Calculated properties

Task: estimate the r²SCAN result for the 11 O atoms (those within 4 Å of the defect) at interstitial H (charge -1; as H on metal; nearest metals Zn at 1.6 Å, Ga at 2.6 Å, Zn at 2.7 Å, Zn at 3.0 Å and Ga at 3.0 Å) in amorphous Ga-Zn oxide (Ga:Zn = 1:5) (remark: not checked against measurements; a learned potential made the glass; usually not the lowest form at this charge; includes a lasting rearrangement of the glass; without the cell's charged background, about 0.2 eV higher per unit of positive charge).
Answer: mean initial-state O 1s binding-energy shift (relative to the same atoms without the defect) -0.05 eV

Q: What does r²SCAN give for the 17 O atoms (those within 4 Å of the defect) at an O vacancy with one H 2.5 Å away (charge -1; as H on metal; the missing O was bonded to 2 In and 2 Zn; the metals nearest to the vacant site are In at 1.7 Å, Zn at 1.8 Å, In at 2.1 Å, Zn at 2.3 Å and Ga at 3.4 Å) in low-density a-InGaZnO4 model with ρ = 5.24 g·cm⁻³ (remark: not checked against measurements; a learned potential made the glass; it may ionize in a larger cell; metals trap two of the electrons, and in HSE06 such forms are almost never as stable as charge +1; without the cell's charged background, about 0.2 eV higher per unit of positive charge)?
A: The mean initial-state O 1s binding-energy shift (relative to the same atoms without the defect) is -0.14 eV.